DFT results

| crystal | space group | method | inverse range of the screening [Å⁻¹] |
|---|---|---|---|
| hexagonal Ba2 Br1 P1 | No. 194 | a fit to the RPA's screening (on r2SCAN's bands) | 1.15 |
| tetragonal As1 Ca1 H1 Mg1 | No. 129 | a fit to the RPA's screening (on r2SCAN's bands) | 1.20 |
| hexagonal ordered GaSe0.5S0.5 | No. 186 | a fit to the RPA's screening (on r2SCAN's bands) | 1.22 |
| tetragonal Bi2 I1 Lu1 O4 | No. 123 | a fit to the RPA's screening (on r2SCAN's bands) | 1.32 |
| hexagonal Na2 S1 | No. 194 | a fit to the RPA's screening (on r2SCAN's bands) | 1.15 |
| hexagonal Br1 Cl1 H1 Sc1 | No. 186 | a fit to the RPA's screening (on r2SCAN's bands) | 1.30 |
| orthorhombic Al2 Ca1 Se4 | No. 66 | a fit to the RPA's screening (on r2SCAN's bands) | 1.20 |
| tetragonal Cd2 P2 Ra1 | No. 139 | a fit to the RPA's screening (on r2SCAN's bands) | 1.26 |
| monoclinic Hg2 P2 Se6 | No. 15 | a fit to the RPA's screening (on r2SCAN's bands) | 1.17 |
| trigonal Al2 Ga6 S9 | No. 156 | a fit to the RPA's screening (on r2SCAN's bands) | 1.25 |
| monoclinic ordered Lu2W1.5Mo1.5O12 | No. 5 | a fit to the RPA's screening (on r2SCAN's bands) | 1.41 |
| monoclinic Li4 O4 Si1 | No. 8 | a fit to the RPA's screening (on r2SCAN's bands) | 1.40 |
| tetragonal Al2 Se4 Zn1 | No. 82 | a fit to the RPA's screening (on r2SCAN's bands) | 1.20 |
| tetragonal Cl4 K2 Mg1 | No. 139 | a fit to the RPA's screening (on r2SCAN's bands) | 1.29 |
| tetragonal Ca1 H4 N2 | No. 141 | a fit to the RPA's screening (on r2SCAN's bands) | 1.32 |
| CuBe2AlSe4 | Pc | a fit to the RPA's screening (on r2SCAN's bands) | 1.25 |
| α-MgSO4 | - | a fit to the RPA's screening (on r2SCAN's bands) | 1.48 |
| Tl3SbS3 | R3m | a fit to the RPA's screening (on r2SCAN's bands) | 1.18 |
| orthorhombic Br3 Cd1 In1 | No. 63 | a fit to the RPA's screening (on r2SCAN's bands) | 1.19 |
| tetragonal Ag1 Ba1 C4 Rb1 | No. 107 | a fit to the RPA's screening (on r2SCAN's bands) | 1.20 |
| Lu2MgSe4 | Fd-3m | a fit to the RPA's screening (on r2SCAN's bands) | 1.22 |
| Cs2K3AgAs2 | R3m | a fit to the RPA's screening (on r2SCAN's bands) | 1.11 |
| trigonal Ca1 P2 Zn2 | No. 164 | a fit to the RPA's screening (on r2SCAN's bands) | 1.28 |
| tetragonal Cl2 O1 | No. 141 | a fit to the RPA's screening (on r2SCAN's bands) | 1.26 |
| Ba2InS3Br | Amm2 | a fit to the RPA's screening (on r2SCAN's bands) | 1.22 |
| trigonal Hf2 N2 S1 | No. 164 | a fit to the RPA's screening (on r2SCAN's bands) | 1.45 |
| orthorhombic Al1 Cl1 S1 | No. 29 | a fit to the RPA's screening (on r2SCAN's bands) | 1.24 |
| GaSe | P-6m2 | a fit to the RPA's screening (on r2SCAN's bands) | 1.20 |